Calculated properties

Formula & System & Functional & Remark & Result \\
\hline
scission of Rh(CH$_2$CHCH$_2$)* into Rh(CH$_2$CHCH)* and H* on Si-terminated MnP-type RhSi(011) (cell axes ordered b < a < c) & - & RPBE//rev-vdW-DF2 & the barrier may be too low, as DFT didn't follow the whole path & intrinsic activation energy of the surface step, from the adsorbed reactant 1.39 eV \\
clean W(110) & surface W atom (bonded to 10 W, and to 2 C and Ru of the adsorbate; level with the adsorbate-free surface's top heavy atom) beside reacted tricarbonyl(2,3-dimethylbutadiene)ruthenium (split into C8H10O2Ru (on W) and CO (on W)), adsorption density 0.88 nm⁻² & PBEsol ΔSCF on r2SCAN+rVV10 geometries & its lab check passed, but had no case like this; other products may be lower & BE(W 4f7/2) relative to the Fermi edge with single-line experimental calibration 31.21 eV; ΔE$_B$(W 4f7/2) relative to the substrate line -0.18 eV \\
gas-phase reaction Zn(OiPr)2 → Zn(OH)(OiPr) + propene & - & ωB97M-V//PBE0-D3(BJ) & not checked against measurements & ΔH‡ (298 K), one step 252.3 kJ/mol; ΔG^‡ for one step at 298 K, 1 bar 248 kJ/mol; ΔG^‡ for one step at 500 K, 1 bar 245 kJ/mol; ΔG^‡ for one step at 700 K, 1 bar 242 kJ/mol \\
amorphous Si3N4 with 4.3 NH2 and 4.3 NH per nm² & reaction Mo(CO)6 → MoC6O6(NH2)* (in which the surface's Si-N bond parts, with what it took from the surface in brackets) at a full inhibitor layer of methanesulfonic acid (bound by MeSO3H + NH2* → CH3SO3* + NH3; 3.4 per nm²), 1.16 nm² cell & rev-vdW-DF2//r2SCAN+rVV10 & not checked against measurements; an unconfirmed saddle; its edge-sharing tetrahedra may be unusually reactive; one patch of a glass that a learned potential made; the slab has a lower form & apparent activation energy relative to the separated reactants 1.92 eV; activation barrier from the adsorbed state 2.44 eV; change in transition-state energy due to the inhibitor (inhibited − uninhibited, most favorable site on each) 0.88 eV \\